DFT results

crystal  space group  functional  volume [Å³ per atom]
V4Rh4As3P  Pm  r²SCAN  14.1
strontium manganese iron oxide (Sr3MnFeO7)  Cmmm  PBEsol  11.9